With dielectric-dependent range-separated hybrid r2SCAN, we obtain for Zr on S's site in free-standing monolayer 1T-ZrS2 (remark: a charge is only barely stable; such values missed their lab check) a transition level above valence band (-1/-2) of 2.81 eV, a transition level below conduction band (-1/-2) of 0.05 eV and a transition level relative to the vacuum level (-1/-2) of -4.70 eV.
With r2SCAN+rVV10, we obtain for Se site substituted by O2 in free-standing 2D 1T-ZrSe2 (remark: the same atoms are lower as another defect; such values missed their lab check) a transition level above valence band (+2/0) of -0.69 eV, a transition level below conduction band (+2/0) of 1.53 eV, a transition level relative to the vacuum level (+2/0) of -6.68 eV, a transition level above valence band (0/-2) of 0.46 eV, a transition level below conduction band (0/-2) of 0.38 eV and a transition level relative to the vacuum level (0/-2) of -5.53 eV.
With r2SCAN+rVV10 with HSE06 band edges, we obtain for an aluminum interstitial defect in 3R-molybdenum disulphide (remark: a charge may not be stable; a lower state may be missing; an unsure finite-size correction) a transition level above valence band (+3/+2) of 0.19 eV and a transition level below conduction band (+3/+2) of 1.24 eV.
With HSE06, we obtain for germanium on the selenium site in monoclinic arsenic selenide (4e Wyckoff site, 2 As neighbours, mean distance 2.43 Å) a transition level above valence band (+2/0) of 0.51 eV and a transition level below conduction band (+2/0) of 1.54 eV.
With DD-r2SCAN, we obtain for palladium on the silicon site in beta-silicon nitride (M_tot = 2 μ_B at q = -2, M_tot = 1 μ_B at q = -3) a transition level above valence band (-2/-3) of 4.78 eV and a transition level below conduction band (-2/-3) of 2.17 eV.
Calculations on cobalt interstitial in amorphous GeSe2 (mean of per-cell minimum-energy sites) with PBEsol on r2SCAN geometries (remark: not checked against measurements; a learned potential made the glass; the guest binds to a flaw of the glass in some cells; this method may prefer other sites; inside a band) yield a transition level above valence band (+1/0) of -0.10 eV.
With DD-r2SCAN, we obtain for tungsten on the hafnium site in monoclinic hafnia (M_tot = 2 μ_B at q = 0, M_tot = 3 μ_B at q = -1) a transition level above valence band (0/-1) of 5.29 eV and a transition level below conduction band (0/-1) of 1.29 eV.
Calculations on a ruthenium interstitial defect in alpha-arsenic tritelluride with HSE06 (remark: a lower state may be missing; spin-orbit coupling matters here, and is left out; less sure for a partly filled d or f shell; this method missed its lab check) yield a transition level above valence band (+2/0) of 0.42 eV and a transition level below conduction band (+2/0) of 0.34 eV.
Calculations on aluminum on the indium site in bixbyite indium(III) oxide (Ia-3, cubic) (ground-state structure at each charge state q) with r²SCAN (remark: its two charges lie on unlike sites or axes; one charge would lose its carrier to a band; not checked against measurements) yield a transition level above valence band (+1/0) of -0.18 eV, a pressure coefficient of the transition level's height above the valence band (+1/0) of -11 meV/GPa and a pressure coefficient of the transition level's depth below the conduction band (+1/0) of 45 meV/GPa.
Calculations on substrate-free 1L h-BN with one adsorbed Se atom with r2SCAN+rVV10+SOC (remark: such values missed their lab check) yield a transition level above valence band (0/-1) of 3.13 eV and a transition level relative to the vacuum level (0/-1) of -2.91 eV.
With HSE06, we obtain for I_S defect in a free-standing 1T-SnS2 monolayer (remark: depends on the cell's size; such values missed their lab check) a transition level above valence band (0/-1) of 2.54 eV, a transition level below conduction band (0/-1) of -0.02 eV and a transition level relative to the vacuum level (0/-1) of -4.90 eV.
With r2SCAN with HSE06 band edges, we obtain for Ru on Ge's site in zinc-blende GeSi (F-43m) (remark: less sure for a partly filled d or f shell) a transition level above valence band (0/-1) of 0.95 eV and a transition level below conduction band (0/-1) of 0.14 eV.
With r2SCAN+rVV10+SOC, we obtain for H_ad on free-standing ML MoSi2N4 (remark: depends on the cell's size; one charge is never the lowest in HSE06 (negative U); such values missed their lab check) a transition level above valence band (0/-1) of 0.65 eV, a transition level below conduction band (0/-1) of 1.26 eV and a transition level relative to the vacuum level (0/-1) of -4.83 eV.
Calculations on chlorine on the silicon site in beta-molybdenum disilicide with r2SCAN with HSE06 band edges (remark: an unsure finite-size correction; a charge may not be stable; a less sure level; this method missed its lab check) yield a transition level above valence band (-1/-3) of 0.37 eV and a transition level below conduction band (-1/-3) of 0.16 eV.
Calculations on Zn on Al's site in wurtzite AlN (P63mc) (net spin 2 μB at charge +1 and 1 μB at charge 0) with HSE06 yield a transition level above valence band (+1/0) of 0.13 eV and a transition level below conduction band (+1/0) of 5.47 eV.
With r²SCAN, we obtain for copper on the aluminum site in rhombohedral perovskite LAO (ground-state structure at each charge state q) (remark: not checked against measurements) a transition level above valence band (-1/-2) of 3.42 eV.
Calculations on boron on the selenium site in 2H-tungsten diselenide with HSE06 yield a transition level above valence band (0/-1) of 0.24 eV and a transition level below conduction band (0/-1) of 1.27 eV.
Calculations on the magnesium–hydrogen complex (Mg_Si–H_i) in α-quartz silicon dioxide (P3221, trigonal) (spin state with total moment 0 μB for defect charge +1 and 1 μB for defect charge 0, metastable form of the defect at charge 0) with HISS (remark: it has rearranged away from the named sites; this method missed its lab check) yield a transition level above valence band (+1/0) of 2.36 eV and a transition level below conduction band (+1/0) of 6.61 eV.
With HSE06, we obtain for H on O's site in Cu2O (Pn-3m) (remark: spin-orbit coupling matters here, and is left out; a charge may not be stable; this method missed its lab check) a transition level above valence band (+1/0) of 1.31 eV, a transition level below conduction band (+1/0) of 0.72 eV, a transition level above valence band (0/-1) of 1.49 eV and a transition level below conduction band (0/-1) of 0.54 eV.
With DD-RSH-CAM + a hydrogenic model with r2SCAN's band mass, we obtain for interstitial Al in zinc-blende GaSb (F-43m) (remark: an unsure finite-size correction; a lower state may be missing; spin-orbit coupling matters here, and is left out; this method missed its lab check) a transition level above valence band (+1/0) of 1.01 eV and a transition level below conduction band (+1/0) of 0.00 eV.
With DD-RSH-CAM, we obtain for carbon on the nitrogen site in ordered In0.125Al0.875N (Cm, monoclinic) (alloy with ordered site occupancy, 2a crystallographic site with 4 adjacent aluminum atoms, 1.92 Å away on average) (remark: this method missed its lab check) a transition level above valence band (+1/0) of 0.93 eV, a transition level below conduction band (+1/0) of 4.30 eV, a transition level above valence band (0/-1) of 2.12 eV and a transition level below conduction band (0/-1) of 3.11 eV.
With DD-r2SCAN, we obtain for indium on the zirconium site in monoclinic zirconium dioxide (P21/c, monoclinic) (M_tot = 2 μ_B at q = +1, M_tot = 1 μ_B at q = 0) (remark: the same atoms are lower as another defect; the host itself traps this carrier about as well) a transition level above valence band (+1/0) of 0.86 eV and a transition level below conduction band (+1/0) of 5.15 eV.
With HSE06, we obtain for the fluorine–vacancy complex (F_O–V_O) in β-gallium(III) oxide (ground-state structure at each charge state q) (remark: the pair may not be bound; its two charges lie on unlike sites or axes; not checked against measurements) a transition level above valence band (+3/+1) of 2.27 eV, a pressure coefficient of the transition level's height above the valence band (+3/+1) of -21 meV/GPa and a pressure coefficient of the transition level's depth below the conduction band (+3/+1) of 67 meV/GPa.
With G₀W₀@r2SCAN + r2SCAN relaxation energies, we obtain for silicon on the oxygen site in rhombohedral yttrium oxyfluoride (remark: the host's gap may be too narrow; the carriers probably lie mostly on the host's atoms; not converged with the cell's size; not checked against measurements) a transition level above valence band (-1/-2) of 5.44 eV.
Calculations on a sodium interstitial defect in zeta-niobium(V) oxide with r2SCAN with HSE06 band edges + a polaron self-interaction correction (remark: a lower state may be missing; the host's gap is unsure) yield a transition level above valence band (+1/0) of 3.85 eV and a transition level below conduction band (+1/0) of 0.21 eV.
With HISS, we obtain for an oxygen interstitial defect in wurtzite gallium(III) nitride (P63mc, hexagonal) (M_tot = 1 μ_B at q = +1, M_tot = 0 μ_B at q = 0) (remark: the same atoms are lower as another defect; this method missed its lab check) a transition level above valence band (+1/0) of 1.58 eV and a transition level below conduction band (+1/0) of 2.48 eV.
With DD-RSH-CAM, we obtain for P on S's site in zinc-blende CdS (F-43m) (remark: a charge may not be stable; this method missed its lab check) a transition level above valence band (0/-1) of 1.22 eV and a transition level below conduction band (0/-1) of 1.46 eV. Measurements on CdS (P63mc) find a defect level above the valence band of 120 meV (for P, acceptor, shallower of two levels) and a defect level above the valence band of 600 meV (for P, acceptor, deeper of two listed levels).
With DD-RSH-CAM, we obtain for erbium on the tin site in rutile stannic oxide (P42/mnm, tetragonal) (remark: a lower state may be missing; the carriers may be the host's own; a charge may not be stable; the host's gap may be too wide; this method missed its lab check; 4f levels left out) a transition level above valence band (+1/0) of 0.79 eV and a transition level below conduction band (+1/0) of 3.35 eV.
With DD-RSH-CAM, we obtain for P on N's site in Si2ON2 (Cmc21) (remark: the host's gap may be too wide) a transition level above valence band (+1/0) of 1.81 eV, a transition level below conduction band (+1/0) of 6.30 eV, a transition level above valence band (0/-2) of 6.87 eV and a transition level below conduction band (0/-2) of 1.24 eV.
Calculations on 2H-MoTe2 (monolayer, free-standing), defect: SH_Te with r2SCAN+rVV10 (remark: such values missed their lab check) yield a transition level above valence band (-1/-2) of 1.79 eV, a transition level below conduction band (-1/-2) of -0.62 eV and a transition level relative to the vacuum level (-1/-2) of -3.28 eV.
Calculations on hydrogen on the phosphorus site in ordered InAs0.25P0.75 (P-43m, cubic) (ordered alloy) with G₀W₀@r2SCAN + r2SCAN+rVV10 relaxation energies (remark: not converged with the cell's size; not checked against measurements) yield a transition level above valence band (+2/0) of 0.46 eV.
With dielectric-dependent range-separated hybrid r2SCAN, we obtain for O2 on Se's site in free-standing monolayer PdSe2 (pentagonal) (remark: the same atoms are lower as another defect; a charge is only barely stable; such values missed their lab check) a transition level above valence band (+1/0) of 0.06 eV, a transition level below conduction band (+1/0) of 2.74 eV and a transition level relative to the vacuum level (+1/0) of -6.24 eV.